Calculated properties

crystal, system, method, remark, result
Cl_Mo in Mo(111) (site depth 5.2 Å), -, RPBE on rescaled rev-vdW-DF2 geometries, the same calculation in rev-vdW-DF2 missed its lab check on pure metals, "substitutional formation energy E_f (μ_Cl from gaseous HCl minus 1/2 H2, μ_Mo from bulk solid Mo) 4.61 eV"
Pt_Ru in Ru(0001) (site depth 2.1 Å), -, rev-vdW-DF2, this method missed its lab check on pure metals, Pt-for-Ru substitution energy vs. solid platinum and ruthenium 0.27 eV; energy of the impurity at this site relative to the same kind of site 4.2 Å deep (negative means more stable here) 0.34 eV
In in place of one Si atom 4.4 Å below the Si-terminated tetragonal MoSi2(112) surface, -, BEEF-vdW on rescaled rev-vdW-DF2 geometries, the same calculation in rev-vdW-DF2 missed its lab check on pure metals, "substitution energy of In for Si (In referenced to gas-phase InH3 minus 3/2 H2, Si to solid Si) 0.38 eV"
Si in place of one Ti atom 0.6 Å below the Si/Ti-terminated C54-TiSi2(131) surface, axes a < b < c, rev-vdW-DF2, "this method missed its lab check on pure metals; metastable, as a structure with a displaced host atom lies lower", Si-for-Ti substitution energy vs. solid silicon and titanium 2.67 eV; energy of the impurity at this site relative to the same kind of site 4.6 Å deep (negative means more stable here) -1.14 eV
Mo_Rh in Rh(111) (site depth 4.3 Å), -, RPBE on rescaled rev-vdW-DF2 geometries, the same calculation in rev-vdW-DF2 missed its lab check on pure metals, Mo-for-Rh substitution energy vs. solid molybdenum and rhodium -0.98 eV